Computed values

Formula & Symmetry & System & Method & Remark & Result \\
\hline
monoclinic MgCdTe₂ & Cm & Co substitutional on Mg, under growth conditions most conducive to the defect, on the 2a site at (0.25, 0, 0.75) & r²SCAN+rVV10 with HSE06 band edges & - & ΔEf(q = 0) with the Fermi energy at the VBM 0.54 eV; ΔEf(q = -1) with the Fermi energy at the VBM 2.36 eV \\
monoclinic LaP₇(011) surface & P2₁/c & outermost layer a half-occupied layer of P, subsurface 2 P and LaP₂ & r²SCAN & - & outward relaxation of surface P atoms relative to the slab center -0.44 angstrom \\
Sc2Mo3O12 & Pbcn & Zr on Sc's site, in the growth that favours it most & r²SCAN with HSE06 band edges & further charges may be stable & ΔEf(q = +1) with the Fermi energy at the VBM -3.29 eV; ΔEf(q = 0) with the Fermi energy at the VBM 0.66 eV \\
rhombohedral Sc₆MoO₁₂ & R3̄ & native Mo interstitial & r²SCAN with HSE06 band edges & further charges may be stable & no. of unpaired e⁻ (charge +6) 0.00; no. of unpaired e⁻ (charge +5) 1; no. of unpaired e⁻ (charge +4) 0.00; no. of unpaired e⁻ (charge +3) 1; no. of unpaired e⁻ (charge +2) 0.00 \\
FeSi-type RuGe & - & Ge vacancy, growth conditions giving the lowest defect formation energy & r²SCAN with HSE06 band edges & - & ΔEf(q = 0) with the Fermi energy at the VBM 1.81 eV; ΔEf(q = -1) with the Fermi energy at the VBM 2.06 eV; ΔEf(q = -2) with the Fermi energy at the VBM 2.48 eV \\
triclinic C₆H₆CdN₁₀O₂S(010) surface & P1̄ & outermost layer H, subsurface a half-occupied layer of H and O, from the bulk band edges & r²SCAN+rVV10 & - & ionization potential (IP) 5.56 eV \\
monoclinic Zn₃Se₂S & Cc & Li substitutional on Zn, at (0, 0.08, 0), Wyckoff 4a & HSE06 & - & (-/0) charge transition level above the VBM 0.09 eV; (-/0) charge transition level below the CBM 2.59 eV \\
CaF2 & Fm-3m & Zn migration by the interstitial mechanism, fluorite-type, charge +2 & HSE06 & - & E_mig for 3D diffusion 2.00 eV \\
AsP & C2/m & C on P's site, in the growth that favours it most & r²SCAN+rVV10 with HSE06 band edges & further charges may be stable & energy of defect formation with the Fermi level at the gap centre 2.24 eV \\
cubic ZnS & - & H-Na pair (Hᵢ–Na_{Zn}) & HSE06 & shallow levels aren't counted & most positive stable charge state 0 e; lowest stable charge state q_min -2 e \\
RbI & - & Rb migration by the vacancy mechanism, rock-salt, charge -1 & RPA+ on HSE06's orbitals & - & barrier height for a single migration step of 5.23 Å (shortest jump length) 0.63 eV \\
hafnon (HfSiO₄) & - & Ta substitutional on Si & HSE06 & - & (0/+) charge transition level above the VBM 5.18 eV; (0/+) charge transition level below the CBM 2.05 eV; (3-/2-) charge transition level above the VBM 6.81 eV; (3-/2-) charge transition level below the CBM 0.42 eV \\
CuN3 & I41/amd & (100) surface, ending in N over CuN, from the bulk band edges & HSE06 & - & conduction band minimum below the vacuum level 3.54 eV \\
YWN3 & P21/m & N vacancy, site 2e at 0.56 0.25 0.66 & r²SCAN with HSE06 band edges & further charges may be stable & (2+/3+) charge transition level above the VBM 1.48 eV; (2+/3+) charge transition level below the CBM 0.90 eV; (+/2+) charge transition level above the VBM 1.59 eV; (+/2+) charge transition level below the CBM 0.80 eV \\
cubic Ti₆PdSb(100) surface & Pm3̄ & outermost layer Ti₂Sb, subsurface Ti and, on the other side, outermost layer Ti, subsurface Ti₂Pd & r²SCAN & - & average surface formation energy 1.77 J/m2; azimuthally averaged mean surface stress (tensile > 0) 1.4 N/m \\
vendidaite (Al₂(SO₄)(OH)₃Cl·6H₂O) & - & (010) face, outermost layer 2 H, subsurface 2 O, from the bulk band edges & r²SCAN+rVV10 & - & ionization potential (IP) 7.53 eV \\
2H-MoS₂ & P6₃/mmc & Gd substitutional on Mo & HSE06 & further charges may be stable; 4f levels left out & (-/0) charge transition level above the VBM 0.10 eV; (-/0) charge transition level below the CBM 1.35 eV \\
tetragonal Cu₂MgGeTe₄(110) surface & I4̄2m & outermost layer Te, subsurface 2 Cu & r²SCAN+rVV10 & - & vacuum work function 5.37 eV \\
tetragonal LaIr₂B₂C & I4/mmm & - & r²SCAN & - & closest B–C contact distance 1.52 angstrom; closest Ir–B contact distance 2.23 angstrom; closest La–C contact distance 2.74 angstrom \\
rutile GeO₂ & - & Ga-Ga pair (Ga_{Ge}–Ga_{Ge}) & PBE0 & - & association energy (Ga_{Ge}⁰ + Ga_{Ge}⁰ ⇌ (Ga_{Ge}-Ga_{Ge})⁰, positive = bound) 0.24 eV; association energy (Ga_{Ge}⁻ + Ga_{Ge}⁰ ⇌ (Ga_{Ge}-Ga_{Ge})⁻, positive = bound) 0.18 eV; association energy (Ga_{Ge}⁻ + Ga_{Ge}⁻ ⇌ (Ga_{Ge}-Ga_{Ge})²⁻, positive = bound) -0.37 eV \\
Mg3PtO2(BO3)2 & C2/m & (100) surface, ending in O over Mg, O and B & r²SCAN & - & outward relaxation of surface O atoms relative to the slab center -0.06 angstrom \\
AlN & - & Li-Li pair (Li_{Al}–Li_{Al}) & PBE0 & Li_Al–Li_Al(-4) may not be converged; Li_Al–Li_Al can rearrange into a lower defect & (4-/3-) charge transition level above the VBM 3.95 eV \\
zircon-type ScAsO₄(110) surface & - & outermost layer 2 O, subsurface ScAs, from the bulk band edges & HSE06 & - & conduction band minimum below the vacuum level 3.44 eV \\
InGa3N4 & P3m1 & O on N's site, site 1b at 1/3 2/3 0.92, in equilibrium with the phases into which the crystal would decompose & r²SCAN with HSE06 band edges & - & energy of defect formation with the Fermi level at the gap centre -0.50 eV \\
cubic Mg₂C & Fm3̄m & Si substitutional on C, growth conditions giving the lowest defect formation energy & r²SCAN with HSE06 band edges & further charges may be stable & energy of defect formation with the Fermi level at the gap centre 1.37 eV \\
orthorhombic PbZrO₃ & - & Zr vacancy, growth conditions giving the lowest defect formation energy & r²SCAN with HSE06 band edges & further charges may be stable; The perfect crystal gains by a distortion that a defect or a carrier set off in another calculation, so it is probably unstable at 0 K, and these numbers are for the undistorted form & ΔEf(q = -4) with the Fermi energy at the VBM 8.02 eV \\
β-SrGe(PO₄)₂ & - & neutral O vacancy, 4i, frac. coords. 0.23 0 0.55, μ_O at the O-rich limit & r²SCAN & - & formation energy 4.41 eV \\
monoclinic HfO2 & P21/c & S on O's site next to interstitial Cu & HSE06 & the host may rearrange around S_O–Cu_i(+8); S_O–Cu_i(+8) may not be converged; a level of S_O–Cu_i may be missing; shallow levels aren't counted & most positive stable charge state 8 e \\
MgGa2SnAs4 & I-42m & C on As's site & r²SCAN+rVV10 with HSE06 band edges & - & (-/0) charge transition level above the VBM 0.03 eV; (-/0) charge transition level below the CBM 1.14 eV \\
4H-SiC & - & vacancy-As pair (V_{C}–As_{Si}) & r²SCAN & - & (2+/3+) charge transition level above the VBM 0.28 eV; (+/2+) charge transition level above the VBM 0.52 eV; (0/+) charge transition level above the VBM 1.61 eV; (-/0) charge transition level above the VBM 2.03 eV \\
monoclinic Ba₅SrO₆ & C2/m & Ba vacancy, on the 4g position, fractional coordinates 0, 0.34, 0 & r²SCAN with HSE06 band edges & further charges may be stable & (2-/-) charge transition level above the VBM 0.70 eV; (2-/-) charge transition level below the CBM 2.78 eV \\
rhombohedral Sr₂YSbO₆(112̄0) surface & R3̄ & outermost layer O, subsurface O and O, from the bulk band edges & r²SCAN & - & conduction band minimum below the vacuum level 1.67 eV \\